Task: estimate the optB88-vdW on rev-vdW-DF2 geometries result for an ordered monolayer of the thiol C10H5F17S (R-SH → RS* + ½ H2, R = 1H,1H,2H,2H-perfluorodecyl) on tetragonal W$_{2}$N of β-Mo$_{2}$N type, bare (001) surface (2.73 molecules/nm², 1 per cell) (remark: not checked against measurements; noisy by about 0.05 eV).
Answer: WF of the uncoated surface 4.23 eV

Task: estimate the optB88-vdW on rev-vdW-DF2 geometries result for an ordered monolayer of the phosphonic acid C11H26NO3P (R-PO(OH)2 → RPO3H* + ½ H2, R = 11-aminoundecyl) on bare Rh(111) (3.22 molecules per nm², 1 per cell) (remark: not checked against measurements; noisy by about 0.05 eV).
Answer: WF of the uncoated surface 5.47 eV

Task: estimate the optB88-vdW on rev-vdW-DF2 geometries result for an ordered monolayer of the phosphonic acid C2H7O3P (R-PO(OH)2 → RPO3H* + ½ H2, R = ethyl) on pristine Ir(111) (3.93 molecules/nm², 1 per cell) (remark: not checked against measurements; noisy by about 0.05 eV).
Answer: WF of the uncoated surface 5.77 eV

Q: What does rev-vdW-DF2 give for an ordered monolayer of the alcohol C12H26O (R-OH → RO* + ½ H2, R = dodecyl) on pristine Al(111) (4.84 molecules/nm², 1 per cell) (remark: not checked against measurements)?
A: The WF of the uncoated surface is 4.32 eV.

Task: estimate the BEEF-vdW on rev-vdW-DF2 geometries result for an ordered monolayer of the thiol C6H6S (R-SH → RS* + ½ H2, R = phenyl) on adsorbate-free θ-phase TaN(0001) with Ta as the top layer (3.36 molecules/nm², 1 per cell) (remark: not checked against measurements).
Answer: WF of the uncoated surface 5.25 eV

Task: estimate the optB88-vdW on rev-vdW-DF2 geometries result for an ordered monolayer of the amine C12H27N (R-NH2 → RNH2*, R = dodecyl) on bare WC(0001), ending in W (3.9 molecules/nm², 2 per cell) (remark: not checked against measurements; noisy by about 0.05 eV).
Answer: WF of the uncoated surface 5.10 eV

Task: estimate the optB88-vdW on rev-vdW-DF2 geometries result for an ordered monolayer of the phosphonic acid C12H11O3P (R-PO(OH)2 → RPO3H* + ½ H2, R = biphenyl-4-yl) on pristine Ta(110) (3.72 molecules/nm², 2 per cell) (remark: not checked against measurements; noisy by about 0.05 eV).
Answer: WF of the uncoated surface 4.99 eV

Task: estimate the optB88-vdW on rev-vdW-DF2 geometries result for an ordered monolayer of the phosphonic acid C2H7O3P (R-PO(OH)2 → RPO3H* + ½ H2, R = ethyl) on pristine Ag(111) (4.63 molecules/nm², 1 per cell) (remark: not checked against measurements; noisy by about 0.05 eV).
Answer: WF of the uncoated surface 4.77 eV

Task: estimate the BEEF-vdW on rev-vdW-DF2 geometries result for an ordered monolayer of the carboxylic acid C5H10O2 (R-COOH → RCOO* + ½ H2, R = butyl) on bare CoSi2(111), ending in a Si-Co-Si trilayer (5.47 molecules/nm², 2 per cell) (remark: not checked against measurements).
Answer: WF of the uncoated surface 5.36 eV

Task: estimate the optB88-vdW on rev-vdW-DF2 geometries result for an ordered monolayer of the carboxylic acid C13H26O2 (R-COOH → RCOO* + H*, R = dodecyl, H* on a surface anion) on pristine RuO$_{2}$(110) (5.1 molecules/nm², 2 per cell) (remark: not checked against measurements; r2SCAN+rVV10's magnetism here may be an artefact; noisy by about 0.05 eV).
Answer: WF of the uncoated surface 5.75 eV

Q: What does optB88-vdW on rev-vdW-DF2 geometries give for an ordered monolayer of the amine C12H27N (R-NH2 → RNH2*, R = dodecyl) on pristine Ti(0001) (3.85 molecules/nm², 2 per cell) (remark: not checked against measurements; r2SCAN+rVV10's magnetism here may be an artefact; noisy by about 0.05 eV)?
A: The WF of the uncoated surface is 4.58 eV.

Task: estimate the optB88-vdW on rev-vdW-DF2 geometries result for an ordered monolayer of the carboxylic acid C11H5F17O2 (R-COOH → RCOO* + ½ H2, R = 1H,1H,2H,2H-perfluorodecyl) on bare Re(0001) (3.05 molecules per nm², 1 per cell) (remark: not checked against measurements; noisy by about 0.05 eV).
Answer: WF of the uncoated surface 5.25 eV